FeCo (Fd-3m), (110) surface, ending in FeCo over FeCo
functional: DFT-r2SCAN
outer atoms move out from slab middle (Fe): 0.04 Å
outer atoms move out from slab middle (Co): -0.09 Å

LiB13C2(010) surface (Imma, No. 74), half a layer of LiB termination above B
functional: DFT-r2SCAN
outer atoms move out from slab middle (Li): -0.42 Å
outer atoms move out from slab middle (B): -0.41 Å

PtSnS (Pca21), (120) surface, ending in Pt over Sn2S2
functional: DFT-r2SCAN
outer atoms move out from slab middle (Pt): -0.26 Å

ZrVGe(101) surface (I4/mmm, No. 139), half a layer of V termination above Zr
functional: DFT-r2SCAN
outer atoms move out from slab middle (V): -0.09 Å

LiGaO2 (Pna21), (010) surface, ending in LiGaO2 over LiGaO2
functional: DFT-r2SCAN
outer atoms move out from slab middle (O): -0.03 Å
outer atoms move out from slab middle (Ga): -0.27 Å
outer atoms move out from slab middle (Li): -0.04 Å

BaAg5 (P6/mmm), (10-11) surface, ending in half a plane of Ag over Ag and BaAg2
functional: DFT-r2SCAN
outer atoms move out from slab middle (Ag): -0.20 Å

As4Se2S3(11-1) surface (C2/c, No. 15), Se termination above As
functional: r2SCAN+rVV10
outer atoms move out from slab middle (Se): -0.47 Å

Sb2S3 (C2/m), (001) surface, ending in S over S and Sb
functional: r2SCAN+rVV10
outer atoms move out from slab middle (S): 0.06 Å

Ca2TiO4(001) surface (Fddd, No. 70), 2 O termination above Ca2Ti
functional: DFT-r2SCAN
outer atoms move out from slab middle (O): -0.12 Å

Ca3(PO4)2 (R-3m), (10-11) surface, ending in half a plane of Ca over Ca and O
functional: DFT-r2SCAN
outer atoms move out from slab middle (Ca): -0.58 Å

YbPtSb (F-43m), (110) surface, ending in YbPtSb over YbPtSb
functional: DFT-r2SCAN
outer atoms move out from slab middle (Sb): 0.03 Å
outer atoms move out from slab middle (Pt): -0.21 Å
outer atoms move out from slab middle (Yb): 0.07 Å

Sn3Te2S(101) surface (Immm, No. 71), Sn termination above Te
functional: r2SCAN+rVV10
outer atoms move out from slab middle (Sn): -0.29 Å

PbGaO(BO3) (Pnma, No. 62), (001) surface, O termination above Pb, B, 2 O, O and 2 Ga
functional: DFT-r2SCAN
outer atoms move out from slab middle (O): 0.07 Å

SrRu2Ge2(103) surface (I4/mmm, No. 139), Ru termination above Ge
functional: DFT-r2SCAN
outer atoms move out from slab middle (Ru): -0.15 Å

beta-diantimony tetroxide(111) surface (C2/c, No. 15), O termination above O, O and SbO
functional: DFT-r2SCAN
outer atoms move out from slab middle (O): 0.05 Å

Tm2NiSn6(001) surface (Cmmm, No. 65), half a layer of Tm2Sn2 termination above NiSn4
functional: DFT-r2SCAN
outer atoms move out from slab middle (Tm): -0.33 Å
outer atoms move out from slab middle (Sn): -0.10 Å

arsenic dioxide (AsO2) (Pnma, No. 62), (100) surface, O (out of 3 O) termination above As, 2 O (out of 3 O) and As
functional: r2SCAN+rVV10
outer atoms move out from slab middle (O): -0.14 Å

La5O2NS4 (C2/m), (010) surface, ending in La5O2NS4 over La5O2NS4
functional: DFT-r2SCAN
outer atoms move out from slab middle (N): -0.23 Å

CaMnTeO6 (P312), (11-21) surface, ending in half a plane of O over half a plane of CaO2, half a plane of O and MnTe
functional: r2SCAN+U
outer atoms move out from slab middle (O): 0.00 Å

SrNi2Ge2(101) surface (I4/mmm, No. 139), Ge termination above Ni
functional: DFT-r2SCAN
outer atoms move out from slab middle (Ge): 0.01 Å

SrPt2Sb2 (P4/nmm), (100) surface, ending in SrPt2Sb2 over SrPt2Sb2
functional: DFT-r2SCAN
outer atoms move out from slab middle (Sr): -0.17 Å
outer atoms move out from slab middle (Sb): 0.21 Å

calcium pyrotantalate (Ca2Ta2O7) (C2/m, No. 12), (110) surface, O termination above O and Ca
functional: DFT-r2SCAN
outer atoms move out from slab middle (O): -0.07 Å

zircon-type ScAsO4 (I41/amd), (101) surface, ending in Sc over 2 O
functional: DFT-r2SCAN
outer atoms move out from slab middle (Sc): -0.39 Å

Th2AlH4(310) surface (I4/mcm, No. 140), H termination above Th
functional: DFT-r2SCAN
outer atoms move out from slab middle (H): -0.01 Å